Computed values

When PdSeS (P213) is calculated with r2SCAN meta-GGA (remark: doubtful: the cell and its end members may not have kept one structure), the enthalpy of mixing ΔH$_{mix}$ from the Pa$\bar{3}$ end members PdSe$_2$ and PdS$_2$ is 20.02 meV per atom.